Computed values

Task: estimate the DFT (PBEsol) result for Cs2OsO4 (I-42m).
Answer: formation energy from the elements -1.4 eV per atom

Q: What does r2SCAN meta-GGA give for a Zn-on-In substitution (next to 4 As) in ordered InP0.5As0.5 (Pmn2_1) (1 of 16 replaced)?
A: The calculated maximum gap around the Fermi energy is 0.380 eV and the calculated energy gap between occupied and unoccupied states is 0.000 eV.

Q: What does r2SCAN meta-GGA give for the CoPSe(001) surface (Pbca) (16.6 Å slab)?
A: The mean nearest-neighbour distance is 2.227 angstrom, the slab thickness between the outermost nuclei is 15.05 angstrom and the shortest interatomic distance is 2.120 angstrom.

Task: estimate the BEEF-vdW result for ordered CdSnSe0.5STe0.5 (P4mm).
Answer: electronic density of states near the Fermi level (within about 0.4 eV) 0.162 states/eV per atom